With GGA-PBEsol, we obtain for CaF2-type nickel disilicide a stiffness matrix element C44 of 74.74 GPa. With PET-OMat-S+D3(BJ) (machine-learned potential), we obtain for ZrPCl [P3m1, No. 156] a stiffness matrix element C44 of 10.16 GPa and a ν$_{VRH}$ of 0.239. With GGA-PBE, we obtain for AlGa$_3$Sb$_4$ [P-4m2, No. 115] a stiffness matrix element C44 of 34.97 GPa, a ν$_{VRH}$ of 0.243, a Vickers hardness (empirical model) of 4.236 GPa, a longitudinal wave speed c$_L$ in a polycrystal of 4.066 km s⁻¹, a v$_t$ (polycrystal) of 2.370 km s⁻¹ and a Debye temperature from elastic wave velocities of 251.7 K. Calculations on MnMoSr$_2$O$_6$ [P4/mmm, No. 123] with PET-OMat-S (machine-learned potential) yield a stiffness matrix element C44 of 64.18 GPa, a ν$_{VRH}$ of 0.264, a longitudinal wave speed c$_L$ in a polycrystal of 6.411 km s⁻¹, a v$_t$ (polycrystal) of 3.631 km s⁻¹ and a Debye temperature from elastic wave velocities of 511.7 K.